Simulation summary

- AsRb₂Te₂ (#12): r2SCAN volume 42.5 Å³/atom
- Cu₂GeMg (#141): r2SCAN volume 15.2 Å³/atom